Computed values

Formula; Symmetry; Case; Theory; Remark; Energy of formation [eV]
Ba4CaInAl5; P-6m2; neutral Ba vacancy (14-fold site), 44-atom cell, from the pure elements; r²SCAN+SOC; -; 1.67
Zr4InC2Se; P-6m2, #187; neutral C vacancy defect (Vac_C), 32-atom cell, from the pure elements; hybrid DFT (HSE06); doubtful: it includes the strain energy of another functional's geometry; 3.52